Simulation summary

formula	space group	system	method	remark	formation energy [eV]
MgIrRhAl	F-43m	neutral Al vacancy, 32-atom cell, from the pure elements	DFT-PBEsol	-	5.5
monoclinic Sc6O5	C2/m, monoclinic	neutral Sc monovacancy (site 1 of 2), 33-atom simulation cell, O-rich chemical potentials	r²SCAN+rVV10	-	-4.6
tetragonal Ba3SrMg4	P4/mmm, tetragonal	neutral interstitial H, 32 atoms per supercell, pure elements as reference	r²SCAN+rVV10+SOC	doubtful: it includes the strain energy of another functional's geometry	-0.5
Hf2Ti4In3	C2/m	neutral O interstitial, 27-atom cell, from the pure elements	DFT (LDA)	doubtful: it includes the strain energy of another functional's geometry	-5.9
elpasolite-type K2LiFeF6	-	neutral Li monovacancy, 40 atoms per supercell, pure elements as reference	DFT-PBEsol	-	4.8
cubic TaNb3C4	Pm-3m, cubic	neutral Nb monovacancy, 32 atoms per supercell, pure elements as reference	DFT (LDA)	doubtful: it includes the strain energy of another functional's geometry	5.5
rhombohedral La3Y3ScSe8	R-3m, rhombohedral	neutral Se monovacancy (5-fold site), 30 atoms per supercell, pure elements as reference	AM05	doubtful: it includes the strain energy of another functional's geometry	4.6
orthorhombic Ta4Ni3	Cmmm, orthorhombic	neutral Ta monovacancy (14-fold site), 28-atom simulation cell, Ni-rich chemical potentials	DFT-PBEsol	-	1.7